Computed values

## Sr2Pt(OH)8 (P21/c)
r²SCAN results
square root of the per-axis mean-square displacement (MSD) of Sr at 298 K: 0.094 Å
square root of the per-axis mean-square displacement (MSD) of Pt at 298 K: 0.074 Å
square root of the per-axis mean-square displacement (MSD) of O at 298 K: 0.106 Å
square root of the per-axis mean-square displacement (MSD) of H at 298 K: 0.164 Å

## LiMgVO4 (Cmcm)
r²SCAN results
square root of the per-axis mean-square displacement (MSD) of Li at 298 K: 0.124 Å
square root of the per-axis mean-square displacement (MSD) of Mg at 298 K: 0.077 Å
square root of the per-axis mean-square displacement (MSD) of V at 298 K: 0.065 Å
square root of the per-axis mean-square displacement (MSD) of O at 298 K: 0.084 Å

## FeP4 (C2221)
r²SCAN results
square root of the per-axis mean-square displacement (MSD) of Fe at 298 K: 0.050 Å
square root of the per-axis mean-square displacement (MSD) of P at 298 K: 0.059 Å

## InAsO4·H2O (P-1)
r²SCAN results
square root of the per-axis mean-square displacement (MSD) of In at 298 K: 0.080 Å
square root of the per-axis mean-square displacement (MSD) of H at 298 K: 0.176 Å
square root of the per-axis mean-square displacement (MSD) of As at 298 K: 0.074 Å
square root of the per-axis mean-square displacement (MSD) of O at 298 K: 0.105 Å